gallium zinc oxide (amorphous, 1 Ga per 5 Zn), Zn atom (bonded to 4 O; to 5 O without the defect; 2.44 Å from the defect) at interstitial H (charge -1; as H on metal; nearest metals Zn at 1.6 Å, Zn at 1.7 Å, Zn at 2.4 Å, Zn at 2.4 Å and Zn at 3.0 Å) by r2SCAN (remark: not checked against measurements; a learned potential made the glass; usually not the lowest form at this charge; without the cell's charged background, about 0.2 eV higher per unit of positive charge; with the core hole its sign may differ) -> initial-state chemical shift of the Zn 1s binding energy from its mean in the defect-free film -0.16 eV, Zn 1s BE shift (initial state only, same atom, defective minus pristine) 0.13 eV
amorphous In-Zn oxide (In:Zn = 1:1), Zn atom (bonded to 4 O; 3.26 Å from the defect) at an O vacancy with one H 4.1 Å away (charge -1; as H on metal; the missing O was bonded to 2 In and 2 Zn; the metals nearest to the vacant site are Zn at 1.6 Å, In at 1.8 Å, In at 2.5 Å, In at 3.1 Å and Zn at 3.3 Å) by r2SCAN (remark: not checked against measurements; a learned potential made the glass; metals trap two of the electrons, and in HSE06 such forms are almost never as stable as charge +1; without the cell's charged background, about 0.2 eV higher per unit of positive charge; with the core hole its sign may differ) -> initial-state chemical shift of the Zn 1s binding energy from its mean in the defect-free film -0.42 eV, Zn 1s BE shift (initial state only, same atom, defective minus pristine) -0.01 eV
amorphous In-Zn oxide (In:Zn = 2:1), Zn atom (bonded to 5 O; to 4 O without the defect; 2.88 Å from the defect) at interstitial H (charge -1; as a hydroxyl; nearest metals Zn at 2.4 Å, Zn at 2.7 Å, Zn at 2.7 Å, In at 2.8 Å and In at 2.9 Å) by r2SCAN (remark: not checked against measurements; a learned potential made the glass; it may ionize in a larger cell; metals trap two of the electrons, and in HSE06 such forms are almost never as stable as charge +1; includes a lasting rearrangement of the glass; without the cell's charged background, about 0.2 eV higher per unit of positive charge; with the core hole its sign may differ) -> initial-state chemical shift of the Zn 1s binding energy from its mean in the defect-free film -0.13 eV, Zn 1s BE shift (initial state only, same atom, defective minus pristine) -0.05 eV
gallium zinc oxide (amorphous, 2 Ga per 1 Zn), Zn atom (bonded to 4 O; 3.30 Å from the defect) at an O vacancy (charge +2; the missing O was bonded to 3 Ga; nearest metals Ga at 2.5 Å, Ga at 3.3 Å, Zn at 3.3 Å, Zn at 3.4 Å and Ga at 3.5 Å) by r2SCAN (remark: not checked against measurements; a learned potential made the glass; includes a lasting rearrangement of the glass; without the cell's charged background, about 0.2 eV higher per unit of positive charge; with the core hole its sign may differ) -> initial-state chemical shift of the Zn 1s binding energy from its mean in the defect-free film -0.30 eV, Zn 1s BE shift (initial state only, same atom, defective minus pristine) -0.06 eV
amorphous indium gallium zinc oxide with an atomic ratio of In:Ga:Zn = 5:1:6, Zn atom (bonded to 5 O; 3.48 Å from the defect) at an O vacancy (charge +2; the missing O was bonded to 2 In and 2 Zn; nearest metals Zn at 2.1 Å, In at 2.2 Å, In at 2.3 Å, Zn at 2.4 Å and Zn at 3.2 Å) by r2SCAN (remark: not checked against measurements; a learned potential made the glass; without the cell's charged background, about 0.2 eV higher per unit of positive charge; with the core hole its sign may differ) -> initial-state chemical shift of the Zn 1s binding energy from its mean in the defect-free film 0.16 eV, Zn 1s BE shift (initial state only, same atom, defective minus pristine) 0.01 eV
amorphous indium gallium zinc oxide with an atomic ratio of In:Ga:Zn = 4:1:1, Zn atom (bonded to 4 O; 3.17 Å from the defect) at interstitial H (charge -1; as H on metal; nearest metals Zn at 1.8 Å, In at 1.8 Å, Zn at 3.2 Å, Ga at 3.4 Å and Ga at 3.7 Å) by r2SCAN (remark: not checked against measurements; a learned potential made the glass; usually not the lowest form at this charge; includes a lasting rearrangement of the glass; without the cell's charged background, about 0.2 eV higher per unit of positive charge; with the core hole its sign may differ) -> initial-state chemical shift of the Zn 1s binding energy from its mean in the defect-free film -0.02 eV, Zn 1s BE shift (initial state only, same atom, defective minus pristine) 0.18 eV
indium zinc oxide (amorphous, 1 In per 2 Zn), Zn atom (bonded to 4 O; 2.11 Å from the defect) at an O vacancy (charge 0; the missing O was bonded to 2 In and 2 Zn; nearest metals Zn at 2.1 Å, Zn at 2.2 Å, In at 2.3 Å, In at 2.6 Å and Zn at 3.3 Å) by r2SCAN (remark: not checked against measurements; a learned potential made the glass; with the core hole its sign may differ) -> initial-state chemical shift of the Zn 1s binding energy from its mean in the defect-free film 0.09 eV, Zn 1s BE shift (initial state only, same atom, defective minus pristine) -0.32 eV
amorphous indium gallium zinc oxide with an atomic ratio of In:Ga:Zn = 1:2:1, Zn atom (neighbours O at 1.99, 1.99, 2.01 and 2.08 Å; nearest metal Ga at 2.80 Å; 2.92 Å from the defect) at interstitial H (charge +1; as a hydroxyl; nearest metals Ga at 2.5 Å, Ga at 2.5 Å, Zn at 2.9 Å, In at 3.0 Å and In at 4.0 Å) by r2SCAN (remark: not checked against measurements; a learned potential made the glass; includes a lasting rearrangement of the glass; without the cell's charged background, about 0.2 eV higher per unit of positive charge; with the core hole its sign may differ) -> initial-state chemical shift of the Zn 1s binding energy from its mean in the defect-free film 0.42 eV, Zn 1s BE shift (initial state only, same atom, defective minus pristine) 0.33 eV
gallium zinc oxide (amorphous, 1 Ga per 2 Zn), Zn atom (bonded to 3 O and 1 H; to 4 O without the defect; 1.65 Å from the defect) at an O vacancy holding one H (charge -1; as H on metal; the missing O was bonded to 1 Ga and 3 Zn; nearest metals Ga at 1.7 Å, Zn at 1.9 Å, Zn at 2.1 Å, Zn at 2.3 Å and Ga at 3.5 Å) by r2SCAN (remark: not checked against measurements; a learned potential made the glass; metals trap two of the electrons, and in HSE06 such forms are almost never as stable as charge +1; without the cell's charged background, about 0.2 eV higher per unit of positive charge; with the core hole its sign may differ) -> initial-state chemical shift of the Zn 1s binding energy from its mean in the defect-free film 0.54 eV, Zn 1s BE shift (initial state only, same atom, defective minus pristine) -0.17 eV
indium zinc oxide (amorphous, 1 In per 5 Zn), Zn atom (bonded to 4 O; 3.79 Å from the defect) at interstitial H (charge -1; as a hydroxyl; nearest metals Zn at 2.0 Å, Zn at 2.3 Å, Zn at 2.5 Å, Zn at 2.5 Å and Zn at 2.8 Å) by r2SCAN (remark: not checked against measurements; a learned potential made the glass; it may ionize in a larger cell; metals trap two of the electrons, and in HSE06 such forms are almost never as stable as charge +1; without the cell's charged background, about 0.2 eV higher per unit of positive charge; with the core hole its sign may differ) -> initial-state chemical shift of the Zn 1s binding energy from its mean in the defect-free film 0.22 eV, Zn 1s BE shift (initial state only, same atom, defective minus pristine) 0.12 eV
amorphous indium gallium zinc oxide with an atomic ratio of In:Ga:Zn = 2:1:3, Zn atom (bonded to 4 O; 3.43 Å from the defect) at interstitial H (charge -1; as a hydroxyl; nearest metals Zn at 2.3 Å, In at 2.5 Å, Zn at 2.6 Å, In at 2.8 Å and In at 2.8 Å) by r2SCAN (remark: not checked against measurements; a learned potential made the glass; it may ionize in a larger cell; metals trap two of the electrons, and in HSE06 such forms are almost never as stable as charge +1; without the cell's charged background, about 0.2 eV higher per unit of positive charge; with the core hole its sign may differ) -> initial-state chemical shift of the Zn 1s binding energy from its mean in the defect-free film -0.05 eV, Zn 1s BE shift (initial state only, same atom, defective minus pristine) 0.15 eV
amorphous indium gallium zinc oxide with an atomic ratio of In:Ga:Zn = 1:1:2, Zn atom (bonded to 4 O; 2.84 Å from the defect) at an O vacancy with one H 3.4 Å away (charge -1; as H on metal; the missing O was bonded to 1 Ga and 3 Zn; the metals nearest to the vacant site are Zn at 1.5 Å, Ga at 1.6 Å, Zn at 2.8 Å, Zn at 3.3 Å and Zn at 3.4 Å) by r2SCAN (remark: not checked against measurements; a learned potential made the glass; metals trap two of the electrons, and in HSE06 such forms are almost never as stable as charge +1; without the cell's charged background, about 0.2 eV higher per unit of positive charge; with the core hole its sign may differ) -> initial-state chemical shift of the Zn 1s binding energy from its mean in the defect-free film 0.36 eV, Zn 1s BE shift (initial state only, same atom, defective minus pristine) 0.22 eV